First-principles data

cubic ordered LaIn0.5Al0.5 in No. 225 by rMS-RPBEl => calculated band gap 0.00 eV
orthorhombic CaAlGaPo4 in No. 23 by PET-MAD-S 1.6+D3(BJ) (machine-learned potential) => V/N 33.1 Å^3/atom
Mn3ReGa4Si4 in I4mm by PET-OMat-S (machine-learned potential) => formation energy -0.26 eV per atom
rhombohedral RbYIn2I6 in No. 146 by r²SCAN+SOC => V/N 48.3 Å^3/atom
monoclinic Na3Cu2AuC6 in No. 12 by optB88-vdW => me* 0.32 m0
tetragonal LaCuAl2Ga in No. 107, -3% biaxial strain in the (001) plane by MACE-MPA-0 (machine-learned potential) => V/N 18.9 Å^3/atom
TaTiWSi6 in Fmm2 by PET-MAD-S 1.6 (machine-learned potential) => Hill shear modulus 132.5 GPa, Hill-averaged Young's modulus 311.3 GPa, isotropic Poisson ratio (VRH) 0.174, longitudinal sound velocity vl (polycrystalline) 6.587 km/s, polycrystalline transverse sound velocity 4.136 km/s, Debye temperature derived from elastic moduli 564.7 K
orthorhombic TaIrCu in No. 63 by HSE => average DOS within approximately ±0.2 eV of the Fermi level 0.284 states/eV per atom, Hill shear modulus 97.97 GPa, Hill-averaged Young's modulus 258.8 GPa, isotropic Poisson ratio (VRH) 0.321, longitudinal sound velocity vl (polycrystalline) 4.824 km/s, polycrystalline transverse sound velocity 2.479 km/s
orthorhombic NiRh2 in No. 71 by WC => average DOS within approximately ±0.2 eV of the Fermi level 1.705 states/eV per atom, mean Fermi velocity ⟨vF⟩ 2.690 10⁵ m/s
tetragonal LaNiZnGe2 in No. 119 by r²SCAN => formation energy -0.64 eV per atom
tetragonal BeAg2SiTe4 in No. 121 by PET-OMAD-S (machine-learned potential) => lowest optical phonon frequency at Γ (imaginary shown as negative) 46.87 1/cm
B2 PdCu in No. 221 by r²SCAN+rVV10 => average DOS within approximately ±0.4 eV of the Fermi level 1.101 states/eV per atom
NaIrTe2 in P63/mmc, -1.5% biaxial strain in the (0001) plane by PBE0 => calculated band gap 1.63 eV
rhombohedral ordered In0.5Al0.5Sb0.75As0.25 in No. 160 by MACE-MPA-0 (machine-learned potential) => formation energy -0.17 eV per atom
Hg5S3Te2 in I-4m2 by DFT-LDA => formation energy -0.20 eV per atom
WV3Si3Ge in Pm by GGA-PBEsol => electrical resistivity at 300 K 21.9 μΩ-cm
orthorhombic diplatinum silicide in No. 71 by HISS => average DOS within approximately ±0.2 eV of the Fermi level 0.243 states/eV per atom, mean Fermi velocity ⟨vF⟩ 10.62 10⁵ m/s
CaBeZnTe3 in P3m1 by GGA-PBEsol (remark: doubtful: the cell is unstable against strain in DFT) => elastic stiffness constant C11 56.06 GPa, elastic stiffness constant C12 30.01 GPa, elastic stiffness constant C13 25.14 GPa, elastic stiffness constant C33 97.97 GPa, elastic stiffness constant C44 -49.14 GPa
orthorhombic YWO4 in No. 65, -1% biaxial strain in the (001) plane by r²SCAN (remark: without LO-TO splitting) => maximum zone-center phonon frequency (no LO-TO splitting) 834 1/cm
Mg2Cd5S7 in R3m by GGA-PBEsol => lowest optical phonon frequency at Γ (imaginary shown as negative) 23.05 1/cm
trigonal W5TaN6 in No. 156 by PET-OMat-S (machine-learned potential) (remark: without LO-TO splitting) => maximum zone-center phonon frequency (no LO-TO splitting) 713 1/cm
tetragonal ZrTiZn in No. 107 by HSE => calculated band gap 0.00 eV
1T-SiTe2 in P-3m1, +2.4% biaxial strain in the (0001) plane by rVV10 (remark: without LO-TO splitting) => maximum zone-center phonon frequency (no LO-TO splitting) 285 1/cm
tetragonal Ti4ZrC4 in No. 87 by r²SCAN+SOC => average DOS within approximately ±0.2 eV of the Fermi level 0.277 states/eV per atom